According to r2SCAN meta-GGA, Cd replacing Tl in Tl2ZrBr6 [C2/m] (on 1 of 8 sublattice sites) has a unit-cell parameter a of 12.96 Å, a unit-cell edge length b of 7.494 Å, a unit-cell edge length c of 7.662 Å, an avg. dopant–NN distance (5 neighbors) of 3.107 Å and a lattice volume change on a per-atom basis of 0.015 %.

According to HSE06 hybrid DFT, Ba3SrSe3Te [Pmmm] has a theoretical band gap of 2.59 eV.

According to DFT (PBEsol), a (100)-oriented film of CoZnSn (around 10 Å in thickness, indices relative to the ordered structure's axes, outermost Co exchanged for Fe) has a density of states within about 0.2 eV of the Fermi energy of 0.811 states/eV per atom, a spin polarization near the Fermi level of -25.39 % and a largest local spin magnetic moment μ_spin of 2.131 μ_B.

According to DFT (PBEsol), the (100) surface of Ca2PdH4 [I4/mmm] (8.8 Å film) has a theoretical band gap of 0.00 eV.